Computed values

When Ba<sub>2</sub>Au<sub>4</sub>ZnGaIn<sub>2</sub> [C222] ((001) biaxial strain, ε = -1%) is calculated with r2SCAN meta-GGA, the average volume per atom is 25 Å³ per atom. When SrMg<sub>2</sub>Bi<sub>2</sub> [P-3m1] is calculated with r2SCAN meta-GGA, the enthalpy of formation is -0.8 eV per atom.